DFT results

harmonic transition-state theory on r2SCAN+rVV10//rev-vdW-DF2 predicts that the reaction CH3C(O)CHCHCHCHCH* + O* → CH2C(O)CHCHCHCHCH* + OH* on Mo(110) (remark: the same calculation in rev-vdW-DF2 missed its lab check on barriers; the barrier may be too low, as DFT didn't follow the whole path) has a log10 of the forward rate constant in s⁻¹ (200 °C, per site at unit coverages) of -1.4, a log10 of the forward rate constant in s⁻¹ (300 °C, per site at unit coverages) of 1.0, a log10 of the forward rate constant in s⁻¹ (400 °C, per site at unit coverages) of 2.7 and a log10 of the backward rate constant in s⁻¹ (300 °C, per site at unit coverages) of 5.5.
harmonic transition-state theory on optB88-vdW//rev-vdW-DF2 predicts that the reaction NH3* → NH2* + H* on Ru(0001) precovered with 1.3 dmbd per nm² (1.59 nm² cell, dmbd: 2,3-dimethylbutadiene) (remark: the same calculation in rev-vdW-DF2 missed its lab check on clean surfaces' barriers) has a log10 of the forward rate constant in s⁻¹ (200 °C) of 3.1, a log10 of the forward rate constant in s⁻¹ (300 °C) of 4.8, a log10 of the forward rate constant in s⁻¹ (400 °C) of 6.0 and a log10 of the backward rate constant in s⁻¹ (300 °C, per site at unit coverages) of 2.5.
harmonic transition-state theory on optB88-vdW//rev-vdW-DF2 predicts that the dissociation of BHOC(CF₃)(CHC(CF₃)(O))* into hfac* and BH* on the Ir(111) surface (hfac: hexafluoroacetylacetonate) (remark: the same calculation in rev-vdW-DF2 missed its lab check on barriers) has a log10 of the forward rate constant in s⁻¹ (200 °C) of 2.7, a log10 of the forward rate constant in s⁻¹ (300 °C) of 4.4, a log10 of the forward rate constant in s⁻¹ (400 °C) of 5.6 and a log10 of the backward rate constant in s⁻¹ (300 °C, per site at unit coverages) of 5.8.
harmonic transition-state theory on RPBE//rev-vdW-DF2 gives the loss of one F atom from adsorbed Al(CH₃)₃F to the Rh(111) surface, leaving Al(CH₃)₃* and F* (remark: a bond is so stretched that an adsorbate may be little more than its pieces; a pose with a barely broken bond is lower; only an estimate, as no saddle converged) a log10 of the forward rate constant in s⁻¹ (200 °C) of 4.0, a log10 of the forward rate constant in s⁻¹ (300 °C) of 5.3 and a log10 of the forward rate constant in s⁻¹ (400 °C) of 6.3.
harmonic transition-state theory on optB88-vdW//rev-vdW-DF2 gives the reaction WCp2* + O* → W(Cp)* + cyclo[CH(O)CHCHCHCH]* on W(110) (remark: the same calculation in rev-vdW-DF2 missed its lab check on barriers; the saddle is only one stage's, and another may be higher; DFT didn't follow the whole path) a log10 of the forward rate constant in s⁻¹ (200 °C, per site at unit coverages) of -11.4, a log10 of the forward rate constant in s⁻¹ (300 °C, per site at unit coverages) of -7.2, a log10 of the forward rate constant in s⁻¹ (400 °C, per site at unit coverages) of -4.3 and a log10 of the backward rate constant in s⁻¹ (300 °C, per site at unit coverages) of 6.9.
harmonic transition-state theory on rev-vdW-DF2 gives the reaction CH4* → CH3* + H* on Al-terminated θ-CuAl2(001) precovered with 4.1 CH3 per nm² (1.46 nm² cell) (remark: this method missed its lab check on clean surfaces' barriers; the surface itself rearranges) a log10 of the forward rate constant in s⁻¹ (200 °C) of -4.2, a log10 of the forward rate constant in s⁻¹ (300 °C) of -1.6, a log10 of the forward rate constant in s⁻¹ (400 °C) of 0.2, a log10 of the backward rate constant in s⁻¹ (300 °C, per site at unit coverages) of 2.1 and a log10 of the reaction probability per collision from the gas (300 °C, if the layer doesn't block it) of -12.3.
harmonic transition-state theory on RPBE//rev-vdW-DF2 gives the reaction CH3N* → CH3* + N* on N/Ti-terminated TiN(100) a log10 of the forward rate constant in s⁻¹ (200 °C) of -19.2, a log10 of the forward rate constant in s⁻¹ (300 °C) of -13.7, a log10 of the forward rate constant in s⁻¹ (400 °C) of -9.9 and a log10 of the backward rate constant in s⁻¹ (300 °C, per site at unit coverages) of -1.3.
harmonic transition-state theory on optB88-vdW//rev-vdW-DF2 gives CH₃CCH₂_ads → CH₃CCH_ads + H_ads on silicon-terminated TiSi₂(111) with the C54 structure (remark: the same calculation in rev-vdW-DF2 missed its lab check on barriers) a log10 of the forward rate constant in s⁻¹ (200 °C) of 7.5, a log10 of the forward rate constant in s⁻¹ (300 °C) of 8.5, a log10 of the forward rate constant in s⁻¹ (400 °C) of 9.2 and a log10 of the backward rate constant in s⁻¹ (300 °C, per site at unit coverages) of 6.7.